VTa4TiC6 in P-3m1; DFT-HSE06; average volume per atom: 10 A^3/atom